r2SCAN molecular dynamics predicts that the recoil ejection of MoS from the surface of initially bare Mo(110), then modified (added S: 1.2 per nm²) (kick along the outward normal to the group MoS as a whole with ligands that it shared with its neighbours, which has 10 Mo-Mo and 3 S-Mo bonds to the surface and whose Mo lies 1.66 Å below the highest atom, 0.84 nm² cell at 0 K, one trajectory after a recoil of 10.77 eV) has a trajectory angle to the surface normal upon detachment of the molybdenum of 7 deg, a lateral translational energy of Mo upon detachment from the surface of 0.00 eV, a lattice kinetic energy as the departing Mo atom clears the slab of 1.96 eV and a maximum substrate atom displacement at the moment of Mo escape of 0.81 Å.

r2SCAN molecular dynamics predicts that the recoil ejection of Si from the surface of reconstructed adsorbate-free β-Si3N4(0001) (kick 50° from the outward normal at a random open azimuth to the Si atom with 3 Si-N bonds to the surface, 0.66 Å below the highest atom, 1.50 nm² cell at 0 K, single trajectory after a 22.33 eV recoil) has an angle of departure from the surface normal as the recoiling SiN comes clear of 60 deg, a translational kinetic energy of SiN parallel to the surface at the moment of escape of 2.35 eV, an internal kinetic energy of SiN at the moment of escape of 0.61 eV, an instantaneous kinetic energy of the substrate atoms as the SiN breaks clear of 3.49 eV and a max. displacement in the slab as the SiN group gets clear of 0.94 Å.